Ba2YTiO6 (space group Fm-3m) by r2SCAN meta-GGA => C_abs/V of a small sphere in water (400–700 nm) 1.6 μm²/μm³, C_abs/V of a small sphere in water (700–1350 nm) 2.8 μm²/μm³
La₃Au₂Zn (space group #65) by r2SCAN meta-GGA => C_abs/V of a small sphere in water (400–700 nm) 27 μm²/μm³, C_abs/V of a small sphere in water (700–1350 nm) 6.2 μm²/μm³
Ta₃VCr₇Al (space group #156) by r2SCAN meta-GGA => C_abs/V of a small sphere in water (400–700 nm) 8.6 μm²/μm³, C_abs/V of a small sphere in water (700–1350 nm) 3.2 μm²/μm³
CePt₄In (space group #216) by r2SCAN meta-GGA => C_abs/V of a small sphere in water (400–700 nm) 11 μm²/μm³, C_abs/V of a small sphere in water (700–1350 nm) 4.3 μm²/μm³
ZrVPd6 (space group P4/mmm) by r2SCAN meta-GGA => C_abs/V of a small sphere in water (400–700 nm) 8.3 μm²/μm³, C_abs/V of a small sphere in water (700–1350 nm) 2.5 μm²/μm³
K₃Cu₂Br₇ (space group #139) by r2SCAN+U+rVV10 => C_abs/V of a small sphere in water (400–700 nm) 9.1 μm²/μm³, C_abs/V of a small sphere in water (700–1350 nm) 30 μm²/μm³
Sc₂CSe (space group #166) by r2SCAN meta-GGA => C_abs/V of a small sphere in water (400–700 nm) 12 μm²/μm³, C_abs/V of a small sphere in water (700–1350 nm) 2.3 μm²/μm³
LaAuBi2 (space group P4/nmm) by r2SCAN+rVV10 => C_abs/V of a small sphere in water (400–700 nm) 14 μm²/μm³, C_abs/V of a small sphere in water (700–1350 nm) 4.5 μm²/μm³
K₃Tl₂O₄ (space group #15) by r2SCAN meta-GGA => C_abs/V of a small sphere in water (400–700 nm) 6.0 μm²/μm³, C_abs/V of a small sphere in water (700–1350 nm) 7.2 μm²/μm³
Ba₂CuAu₃Al₄ (space group #115) by r2SCAN meta-GGA => C_abs/V of a small sphere in water (400–700 nm) 25 μm²/μm³, C_abs/V of a small sphere in water (700–1350 nm) 4.8 μm²/μm³
SrOs2P2 (space group I4/mmm) by r2SCAN meta-GGA => C_abs/V of a small sphere in water (400–700 nm) 16 μm²/μm³, C_abs/V of a small sphere in water (700–1350 nm) 6.7 μm²/μm³
Ca4Pt (space group Cmce) by r2SCAN+rVV10 => C_abs/V of a small sphere in water (400–700 nm) 63 μm²/μm³, C_abs/V of a small sphere in water (700–1350 nm) 6.0 μm²/μm³